Relaxed structures from a DFT study of Mn substituting for Si at the Σ5 (210)[001] symmetric tilt grain boundary in fluorite NiSi2

They can include metastable forms and reference structures, such as a clean host or a free molecule. Learned potentials proposed many of the starting structures, and made any amorphous part.

A slab (MnNi84Si167, net moment 4.5 μB), relaxed in r2SCAN with the first 42 atoms held:
252
Lattice="10.7722 0 0 5.3861 12.0437 0 0 0 38.74" pbc="T T F"
Si 4.012 5.509 17.195
Si 6.872 5.541 17.186
Si 9.374 5.605 17.165
Si 12.158 5.59 17.237
Si 12.091 11.531 17.195
Si 6.681 11.626 17.165
Si 9.465 11.612 17.237
Si 14.951 11.562 17.186
Ni 5.518 3.776 17.561
Ni 10.69 3.77 17.592
Ni 7.997 9.792 17.592
Ni 13.597 9.798 17.561
Si 9.658 1.778 18.172
Si 6.965 7.8 18.172
Si 6.601 1.78 18.279
Si 3.908 7.803 18.279
Si 2.777 2.06 18.673
Si 10.856 8.082 18.673
Si 12.164 4.05 19.293
Si 4.039 4.059 19.288
Ni 2.717 5.968 19.281
Si 9.471 10.072 19.293
Si 12.118 10.081 19.288
Ni 10.796 11.989 19.281
Si 9.286 4.133 19.361
Si 6.593 10.155 19.361
Si 6.804 3.947 19.474
Si 14.883 9.969 19.474
Ni 10.624 0.05 19.753
Ni 7.931 6.073 19.753
Si 1.223 1.742 20.458
Si 4.324 1.721 20.476
Ni 6.716 1.801 20.549
Si 9.167 1.834 20.487
Si 12.403 7.743 20.476
Ni 4.023 7.823 20.549
Si 9.302 7.764 20.458
Si 6.474 7.856 20.487
Ni 10.736 3.636 21.116
Ni 8.043 9.658 21.116
Ni 5.267 3.76 21.173
Ni 13.346 9.782 21.173
Si 1.451 1.594 6.471
Si 6.709 7.768 6.482
Si 9.891 1.985 6.73
Si 9.07 8.157 6.788
Ni 8.041 6.057 7.142
Ni 5.469 11.901 7.126
Ni 11.544 3.526 7.505
Si 9.427 4.272 7.54
Si 7.021 10.142 7.48
Si 4.185 4.189 7.606
Si 6.678 4.213 7.553
Si 12.167 10.227 7.647
Si 14.676 10.223 7.568
Ni 9.404 10.26 7.655
Ni 2.874 2.329 8.132
Ni 8.067 2.366 8.144
Ni 5.338 8.443 8.176
Ni 10.843 8.447 8.187
Mn 12.275 6.41 8.429
Si 4.115 0.441 8.546
Si 6.692 0.529 8.603
Si 4.082 6.516 8.639
Si 9.576 6.619 8.738
Si 9.421 0.528 8.758
Si 1.408 0.604 8.8
Si 6.67 6.625 8.793
Ni 5.45 4.809 9.527
Ni 10.708 4.769 9.466
Ni 8.046 10.867 9.524
Ni 13.457 10.872 9.533
Si 1.373 3.026 9.755
Si 4.077 2.999 9.917
Si 6.757 2.977 9.912
Si 9.391 2.988 9.934
Si 6.724 9.041 9.912
Si 12.168 8.977 9.915
Si 9.447 9.09 9.864
Si 14.811 9.064 9.925
Ni 5.401 1.177 10.51
Ni 13.549 7.209 10.533
Ni 8.101 7.254 10.547
Ni 10.774 1.225 10.575
Si 12.154 5.432 11.091
Si 4.051 5.424 11.17
Si 9.42 5.434 11.153
Si 6.783 5.45 11.196
Si 6.724 11.477 11.19
Si 9.46 11.46 11.165
Si 12.108 11.464 11.188
Si 14.834 11.471 11.194
Ni 2.708 3.616 11.754
Ni 8.074 3.612 11.78
Ni 10.805 9.646 11.783
Ni 5.403 9.653 11.769
Si 1.362 1.845 12.325
Si 4.058 1.812 12.289
Si 6.73 1.805 12.301
Si 9.437 1.833 12.338
Si 4.068 7.834 12.313
Si 12.156 7.821 12.28
Si 6.748 7.855 12.321
Si 9.448 7.864 12.311
Ni 10.796 6.063 12.941
Ni 2.724 0.045 12.972
Ni 8.085 0.044 12.981
Ni 5.399 6.059 12.978
Si 6.731 4.251 13.538
Si 9.458 4.266 13.518
Si 12.134 4.26 13.541
Si 6.77 10.287 13.529
Si 14.81 10.274 13.529
Si 4.049 4.246 13.564
Si 9.447 10.276 13.567
Si 12.132 10.27 13.58
Ni 5.398 2.421 14.082
Ni 10.781 2.455 14.109
Ni 13.484 8.446 14.082
Ni 8.088 8.468 14.1
Si 9.429 0.67 14.746
Si 6.74 6.684 14.743
Si 9.463 6.709 14.741
Si 6.749 0.649 14.757
Si 1.378 0.694 14.75
Si 4.038 0.674 14.786
Si 4.059 6.671 14.753
Si 12.115 6.693 14.765
Ni 8.103 4.904 15.278
Ni 5.402 10.928 15.275
Ni 2.701 4.898 15.358
Ni 10.78 10.918 15.374
Si 4.074 3.056 15.941
Si 6.772 3.057 15.856
Si 9.424 3.098 15.86
Si 4.079 9.077 15.858
Si 6.729 9.12 15.858
Si 12.157 9.075 15.943
Si 12.107 3.093 15.953
Si 9.413 9.106 15.956
Ni 2.684 1.306 16.56
Ni 8.094 1.273 16.566
Ni 5.405 7.294 16.562
Ni 10.768 7.325 16.554
Si 12.157 5.448 21.507
Si 4.002 5.647 21.487
Si 9.464 11.471 21.507
Si 12.081 11.669 21.487
Si 9.384 5.471 21.585
Si 6.691 11.493 21.585
Si 6.712 5.463 21.666
Si 14.791 11.485 21.666
Ni 2.716 1.215 22.196
Ni 10.795 7.237 22.196
Ni 8.157 1.228 22.425
Ni 5.464 7.251 22.424
Si 1.356 3.011 22.842
Si 6.722 3.005 22.782
Si 9.435 9.033 22.842
Si 14.801 9.027 22.782
Si 4.016 3.033 22.877
Si 9.463 3.026 22.934
Si 6.77 9.049 22.934
Si 12.095 9.055 22.876
Ni 8.105 4.832 23.442
Ni 2.672 4.867 23.364
Ni 5.412 10.854 23.442
Ni 10.751 10.889 23.364
Si 1.389 0.596 24.016
Si 4.038 0.62 24.006
Si 9.468 6.618 24.016
Si 12.117 6.641 24.006
Si 6.737 0.591 24.079
Si 9.473 0.591 24.109
Si 4.044 6.613 24.078
Si 6.78 6.613 24.109
Ni 5.387 2.395 24.643
Ni 13.466 8.416 24.643
Ni 10.851 2.389 24.69
Ni 8.158 8.411 24.69
Si 4.049 4.213 25.195
Si 6.74 4.181 25.232
Si 9.461 4.191 25.241
Si 12.161 4.219 25.221
Si 6.768 10.213 25.241
Si 9.468 10.241 25.221
Si 12.128 10.235 25.195
Si 14.819 10.203 25.232
Ni 10.803 6.004 25.79
Ni 8.11 12.026 25.79
Ni 5.393 5.979 25.869
Ni 13.472 12 25.869
Si 4.073 1.769 26.445
Si 12.152 7.791 26.445
Si 1.395 1.757 26.468
Si 6.737 1.776 26.458
Si 9.444 1.756 26.452
Si 4.044 7.798 26.458
Si 6.751 7.778 26.452
Si 9.474 7.779 26.468
Ni 2.746 3.577 27.003
Ni 8.096 3.551 27.009
Ni 5.403 9.572 27.009
Ni 10.826 9.599 27.003
Si 9.424 5.381 27.587
Si 12.163 5.386 27.581
Si 6.731 11.403 27.587
Si 9.47 11.408 27.581
Si 6.749 5.339 27.677
Si 4.069 5.363 27.678
Si 12.148 11.384 27.678
Si 14.828 11.361 27.678
Ni 10.785 1.12 28.191
Ni 5.409 1.159 28.22
Ni 8.092 7.142 28.191
Ni 13.488 7.181 28.22
Si 1.337 2.936 28.802
Si 9.416 8.958 28.802
Si 4.051 2.943 28.889
Si 9.452 2.913 28.853
Si 6.758 8.934 28.853
Si 12.131 8.965 28.889
Si 6.771 2.967 28.96
Si 4.078 8.989 28.96
Ni 10.788 4.751 29.221
Ni 8.095 10.773 29.221
Ni 5.402 4.742 29.411
Ni 13.482 10.764 29.411
Si 3.985 0.49 29.996
Si 6.826 0.529 30.021
Si 12.064 6.512 29.995
Si 4.133 6.551 30.021
Si 9.499 0.49 30.105
Si 6.806 6.512 30.105
Si 1.239 0.382 30.211
Si 9.318 6.404 30.211
Ni 2.582 2.253 30.549
Ni 10.661 8.275 30.549
Ni 8.193 2.323 30.626
Ni 5.5 8.345 30.626
Si 9.597 4.099 31.179
Si 12.043 4.114 31.161
Si 6.904 10.121 31.179
Si 9.35 10.136 31.161
Si 4.048 4.039 31.254
Si 12.127 10.061 31.254
Ni 2.701 5.903 31.626
Ni 10.78 11.924 31.626
Si 6.529 1.871 32.075
Si 3.835 7.894 32.074
Si 4.156 1.774 32.237
Si 12.235 7.795 32.237
